Computed values

Q: What does PET-OMAD-S (machine-learned potential) give for ZnHgSe2 (P-4m2)?
A: The Voigt–Reuss–Hill shear modulus is 20.73 GPa, the isotropic Young's modulus in the Voigt–Reuss–Hill (VRH) scheme is 55.33 GPa, the second-order elastic constant C11 is 88.61 GPa, the second-order elastic constant C12 is 29.92 GPa, the second-order elastic constant C13 is 47.90 GPa and the second-order elastic constant C33 is 73.61 GPa.